Within DFT-LDA, a nanosheet of TaS2 (two layers, turned 180°, S over a hollow) is found to have a density of states N(E) averaged over approximately EF ± 0.2 eV of 0.745 states/eV per atom. Within DFT-LDA, a sheet of TiSe2 (two layers, parallel, Se over Ti) is found to have a density of states N(E) averaged over approximately EF ± 0.2 eV of 0.305 states/eV per atom. A sheet of HfSTe (two layers, turned 180°, Te over Hf) was studied in LDA (VWN), where its density of states N(E) averaged over approximately EF ± 0.2 eV equals 0.240 states/eV per atom.